IrSiSe in P2₁/c was studied in Meep, on r2SCAN+rVV10 with the gap of HSE06, where its wire-grid ER (365 nm) equals 28.9 dB and its WGP transmittance T at λ = 365 nm equals 60 %.
Within Meep, on r2SCAN+U with the gap of HSE06, RhVO4 in I41md is found to have a wire-grid ER (365 nm) of 19.0 dB and a WGP transmittance T at λ = 365 nm of 66 %.